Computed values

Task: estimate the DFT-HSE06 result for arsenic replacing germanium (site 6 of 9) in Ge₉Si₇ [P3m1, No. 156] (1 in 27) (remark: doubtful: it includes the strain energy of another functional's geometry).
Answer: substitution energy E_sub 0.7 eV

Task: estimate the SevenNet-0 (machine-learned potential) result for Ti2Fe2CoIrIn2 [P-4m2].
Answer: energy relative to the composition-weighted average of TiFeIrIn and TiFeCoIn in their F4̄3m forms 4.609 meV atom⁻¹

Q: What does GAM give for TlCuBiCl₆ [C2, No. 5]?
A: The net magnetization is 0.1 μB/atom.

Q: What does DFT (LDA) give for VMo₂CrO₆ [R3, No. 146]?
A: The computed HOMO-LUMO gap is 0.000 eV.